Simulation summary

rhombohedral BaTiO3 in R3m | r²SCAN (remark: signs depend on the cell's orientation) | e15 -4.27 C/m² | e22 2.10 C/m² | e31 -2.22 C/m² | e33 -3.46 C/m²
tetragonal spinel CuCr2O4, T/K = 300 | r²SCAN+U | κ_lat (a axis) 6.8 W/mK | κ_L,b 6.8 W/mK | κ_L along c 5.9 W/mK
BaCuAs in P-6m2 | r²SCAN + spin-orbit coupling (remark: The undoped crystal's own electrons and holes change the coefficient by 10 μV/K or more up to 10¹⁸ per cm³ at 300 K, up to 10¹⁹ at 600 K and up to 10²⁰ at 900 K, and the second set's often at heavier doping and lower temperature too. Those values hang on the gap, and on giving electrons and holes the same relaxation time. r2SCAN usually makes a gap too narrow. HSE06 gives these bands a gap of 0.55 eV) | conductivity-to-relaxation-time ratio (undoped, a direction, 300 K) 0.35 ×10¹⁸ per Ω m s | conductivity-to-relaxation-time ratio (undoped, a direction, 600 K) 4.1 ×10¹⁸ per Ω m s | conductivity-to-relaxation-time ratio (undoped, a direction, 900 K) 11 ×10¹⁸ per Ω m s | relaxation-time-normalized electrical conductivity of the undoped crystal parallel to the c axis at 300 K 0.090 ×10¹⁸ per Ω m s | relaxation-time-normalized electrical conductivity of the undoped crystal parallel to the c axis at 600 K 1.0 ×10¹⁸ per Ω m s | relaxation-time-normalized electrical conductivity of the undoped crystal parallel to the c axis at 900 K 2.7 ×10¹⁸ per Ω m s
Cu2SnS3 in Cmc2_1, negative charge carriers (e⁻) | HSE06 + spin-orbit coupling | Seebeck coefficient α for a doping density of 1e+18/cm³ at 300 K -242 μV/K | Seebeck coefficient α for a doping density of 1e+19/cm³ at 300 K -90 μV/K | Seebeck coefficient α for a doping density of 1e+20/cm³ at 300 K -28 μV/K
InSbTe2 in R3m, p-type conduction | r²SCAN + spin-orbit coupling (remark: The undoped crystal's own electrons and holes change the coefficient by 10 μV/K or more up to 10²⁰ per cm³ at 300 K, up to 10²⁰ at 600 K and up to 10²⁰ at 900 K, and the second set's often at heavier doping and lower temperature too. Those values hang on the overlap, and on giving electrons and holes the same relaxation time. r2SCAN can close a real gap. HSE06 gives these bands no gap) | Seebeck coefficient α for a doping density of 1e+18/cm³ at 600 K 14 μV/K | Seebeck coefficient α for a doping density of 1e+19/cm³ at 600 K 20 μV/K | Seebeck coefficient α for a doping density of 1e+20/cm³ at 600 K 69 μV/K | Seebeck coefficient α for a doping density of 1e+21/cm³ at 600 K 56 μV/K
Ga3AlO6 in P-1 | r²SCAN | Fröhlich binding energy for holes 412 meV | binding energy E_b of the Frohlich electron polaron 106 meV
YMoB4 in Pbam | r²SCAN + spin-orbit coupling (remark: The undoped crystal's own electrons and holes change the coefficient by 10 μV/K or more up to 10¹⁸ per cm³ at 300 K, up to 10¹⁹ at 600 K and up to 10²⁰ at 900 K, and the second set's often at heavier doping and lower temperature too. Those values, of which some even have their sign reversed, hang on the gap, and on giving electrons and holes the same relaxation time. r2SCAN usually makes a gap too narrow. HSE06 gives these bands a gap of 0.54 eV) | relaxation-time-normalized electrical conductivity of the undoped crystal parallel to the c axis at 300 K 0.018 ×10¹⁸ per Ω m s | relaxation-time-normalized electrical conductivity of the undoped crystal parallel to the c axis at 600 K 1.3 ×10¹⁸ per Ω m s | relaxation-time-normalized electrical conductivity of the undoped crystal parallel to the c axis at 900 K 6.1 ×10¹⁸ per Ω m s
Al2CS in I-42d | r²SCAN | one-dimensional rms displacement of Al atoms at 298 K 0.072 Å | one-dimensional rms displacement of C atoms at 298 K 0.070 Å | one-dimensional rms displacement of S atoms at 298 K 0.070 Å
Mg2Ga2Te2S3 in P-3m1 | r²SCAN+rVV10 and r²SCAN | mean polar LO phonon energy 33 meV
Ba3SiO5 in P-43m | r²SCAN | high-frequency dielectric constant 3.31 | ionic part of the relative permittivity 11.5 | refractive index 1.82 | n_max − n_min 0.000 | reflectance in the transparent region below the gap 0.085 | electronic polarizability volume 17.2 Å³ per formula unit
Pt3CrO8 in P63mc | r²SCAN | Pt-projected ⟨ω_ph⟩ 204 1/cm | Cr-projected ⟨ω_ph⟩ 295 1/cm | O-projected ⟨ω_ph⟩ 502 1/cm
Gd2HfO5 in Cmcm, T/K = 300 | r²SCAN | frequency below which phonons contribute 50% of κ_L in 100 nm grains 77 1/cm | frequency below which phonons contribute 90% of κ_L in 100 nm grains 211 1/cm
Ag3PdF6 in P2_1/c | r²SCAN | average on-site force constant of Ag 60 N/m | average on-site force constant of Pd 439 N/m | average on-site force constant of F 79 N/m
CoPdP in P4/nmm | r²SCAN | plasma frequency 2.5 eV | rms Fermi velocity √⟨v_F²⟩ 0.37 ×10⁶ m/s | electron–phonon coupling-weighted log-average phonon energy ħω_log 17 meV | root-mean-square phonon energy ħω_2 weighted by electron–phonon coupling 26 meV | λ⟨ω²⟩ 86 meV² | median phonon energy weighted by α²F(ω)/ω 17 meV
BaSr2Si3O9 in P-1 | r²SCAN | Fröhlich coupling constant α for electrons 3.24 | electron polaron binding energy 150 meV | electron polaron mass 0.91 m₀ | Fröhlich coupling constant α for holes 10.8 | mean polar LO phonon energy 44 meV
TlBa3US6 in R-3c | r²SCAN+rVV10 (remark: without LO-TO splitting) | maximum zone-center phonon frequency (no LO-TO splitting) 335 1/cm
Sr3Se2S in P-3m1 | r²SCAN+rVV10 | vibrational Helmholtz energy A_vib at 50 K 24 meV per atom | vibrational Helmholtz energy A_vib at 100 K 20 meV per atom | vibrational Helmholtz energy A_vib at 200 K -3 meV per atom | vibrational Helmholtz energy A_vib at 298 K -37 meV per atom | vibrational Helmholtz energy A_vib at 600 K -185 meV per atom | vibrational Helmholtz energy A_vib at 1000 K -442 meV per atom
OsTe2 in Pnnm, negative charge carriers (e⁻) | HSE06 + spin-orbit coupling | Seebeck coefficient α for a doping density of 1e+18/cm³ at 600 K -538 μV/K | Seebeck coefficient α for a doping density of 1e+19/cm³ at 600 K -342 μV/K | Seebeck coefficient α for a doping density of 1e+20/cm³ at 600 K -163 μV/K | Seebeck coefficient α for a doping density of 1e+21/cm³ at 600 K -80 μV/K
CaPtF6 in R-3 | r²SCAN | ω_LO,max 648 1/cm
NaDySe2 in R-3m | r²SCAN+rVV10 | vibrational Helmholtz energy A_vib at 50 K 24 meV per atom | vibrational Helmholtz energy A_vib at 100 K 19 meV per atom | vibrational Helmholtz energy A_vib at 200 K -4 meV per atom | vibrational Helmholtz energy A_vib at 298 K -38 meV per atom | vibrational Helmholtz energy A_vib at 600 K -188 meV per atom | vibrational Helmholtz energy A_vib at 1000 K -446 meV per atom
FeTa2S6 in Cm | r²SCAN and r²SCAN+rVV10 (remark: signs depend on the cell's orientation) | electronic contribution to the electro-optic coefficient r21 -1.45 pm/V | electronic contribution to the electro-optic coefficient r62 -1.45 pm/V | electronic contribution to the electro-optic coefficient r11 1.45 pm/V | electronic contribution to the electro-optic coefficient r31 0.66 pm/V | electronic contribution to the electro-optic coefficient r33 -0.58 pm/V | electronic contribution to the electro-optic coefficient r53 0.28 pm/V
Mg2ZnTe3 in Cc | r²SCAN+rVV10 and r²SCAN | second-order elastic constant C11 67.9 GPa | second-order elastic constant C12 32.4 GPa | second-order elastic constant C13 27.4 GPa | second-order elastic constant C22 68.0 GPa | second-order elastic constant C23 28.3 GPa | second-order elastic constant C33 71.6 GPa
BiMg2IrO8 in Cmmm, at 600 K | r²SCAN | upper cut-off frequency enclosing 50% of the integrated spectral thermal conductivity κ(ω) 66 1/cm | upper cut-off frequency enclosing 90% of the integrated spectral thermal conductivity κ(ω) 175 1/cm
RbSH in P21/m, holes | HSE06 + spin-orbit coupling | Seebeck coefficient α for a doping density of 1e+18/cm³ at 600 K 711 μV/K | Seebeck coefficient α for a doping density of 1e+19/cm³ at 600 K 513 μV/K | Seebeck coefficient α for a doping density of 1e+20/cm³ at 600 K 321 μV/K | Seebeck coefficient α for a doping density of 1e+21/cm³ at 600 K 155 μV/K